DFT results

[r²SCAN] Sc2CoGa (#123): total magnetic moment per atom = 0.20 μB per atom
[PBEsol] La2Ni3MnPb4 (#115) (remark: not the ground state): total magnetic moment per atom = 0.36 μB per atom
[rVV10] Mn3Sn (P63/mmc): total magnetic moment per atom = 1.26 μB per atom
[HSE06] PrCuAl3 (I4mm): total magnetic moment per atom = 0.42 μB per atom
[r2SCAN+D3(BJ)] Ca3Fe2O5Br2 (#139), (001) biaxial strain, ε = -1.5% (remark: doubtful: the k-mesh, or the interpolation on it, may be too coarse): total magnetic moment per atom = 0.72 μB per atom
[r²SCAN] MnFe2 (Fmmm), +0.8% biaxial strain in the (001) plane: total magnetic moment per atom = 1.82 μB per atom
[r²SCAN] CrRh2Te4 (C2/m): total magnetic moment per atom = 0.57 μB per atom
[r²SCAN] Tl2PuCl6 (P-3m1): total magnetic moment per atom = 0.44 μB per atom
[TM] AlVNb2O8 (#8), collinear AFM, moments changing sign from one (110) plane to the next: total magnetic moment per atom = 0.00 μB per atom
[HSE06] VCo (Pm-3m), +3% uniaxial strain along [111], other dimensions held: total magnetic moment per atom = 1.01 μB per atom
[PBEsol] cubic perovskite CaMnO3 (remark: not the ground state): total magnetic moment per atom = 0.60 μB per atom
[r²SCAN] Zr2FeRh (#225): total magnetic moment per atom = 0.27 μB per atom
[PBEsol] FePt4Mn4 (I4/mmm) (remark: doubtful): total magnetic moment per atom = 0.55 μB per atom
[AM05] BaCuCrAs2 (#119), ↑↑↓: total magnetic moment per atom = 0.15 μB per atom
[HISS] C4H12Cl2CuN20 (#104): total magnetic moment per atom = 0.03 μB per atom
[PBEsol] TaMoCo4 (#164) (remark: doubtful: two programs disagree under PBEsol): total magnetic moment per atom = 0.09 μB per atom